Calculated properties

Within EAM (force field), Ti₅Co₇ (No. 164) is found to have a G_VRH of 48.37 GPa, a VRH-averaged elastic modulus E of 130.8 GPa, an elastic stiffness coefficient c11 of 234.5 GPa, an elastic stiffness coefficient c12 of 109.5 GPa, an elastic stiffness coefficient c13 of 103.7 GPa and an elastic stiffness coefficient c33 of 223.1 GPa.

Within LDA, ordered Al₀.₅In₀.₅SiO₃ (No. 149) (remark: doubtful: the gap is so narrow that the bands may be inverted) is found to have an effective mass of electrons of 0.73 m_e.

Within HSE06+BSE, Cs₄BiAsO₅ (No. 8) (on the lattice of Cs4BiSbO5) is found to have a lowest direct exciton binding energy of 1.072 eV, a first bright exciton energy E_X of 2.509 eV and a threshold energy for strong absorption (10 per micrometer) of 2.430 eV.

ordered HfCuSn₀.₅Si₀.₅As (No. 115) was studied in PBEsol, where its elastic stiffness coefficient c33 equals 183.2 GPa, its elastic stiffness coefficient c44 equals 71.06 GPa, its VRH Poisson's ratio equals 0.265, its longitudinal acoustic velocity (polycrystalline average) equals 4.834 km s⁻¹, its polycrystalline transverse sound velocity equals 2.734 km s⁻¹ and its Debye temperature (elastic) equals 355.2 K.